Computed values

Within the study of doping limits (r2SCAN, against HSE06's band edges), HgAl2S4 (I-4) is found to have a n-type doping limit below the conduction-band bottom of 0.33 eV, a p-type doping limit above the valence-band top of 1.18 eV and a higher doping limit of 1.18 eV.

RhSnS (P21/c) was studied in HSE06, where its calculated least direct gap equals 0.90 eV and its calculated band gap with spin-orbit coupling equals 0.55 eV.

Within the study of doping limits (r2SCAN+rVV10, against HSE06's band edges), orthorhombic InS (Pnnm) is found to have a n-type doping limit below the conduction-band bottom of -0.30 eV, a p-type doping limit above the valence-band top of 0.09 eV and a lower doping limit of -0.30 eV.

Within r2SCAN, B2 ScMg is found to have a density of 2.47 g/cm³, an energy above competing phases of -3 meV/atom, a cohesive energy of 2.91 eV/atom and a states at Fermi level of 1.01 per eV per atom.

Interstitial S in Bi2O2S (Pnnm) was studied in r2SCAN, against HSE06's band edges, where its defect's donor level, below the conduction-band bottom equals 0.91 eV and its defect's deepest level, from the nearer band edge equals 0.66 eV.

Sr7MnSn8F48 (Fm-3m) was studied in r2SCAN0, where its calculated band gap equals 6.97 eV.

Within an optimally tuned hybrid (PBE-based), K2Cu2SnTe4 (Fmm2) is found to have a tuned share of exact exchange at short range of 32.2 % and a spread of the Wannier function that it's tuned on of 2.92 Å².

cerium disilicide (I4<sub>1</sub>/amd, tetragonal) was studied in r2SCAN, where its volume equals 20.3 Å³ per atom.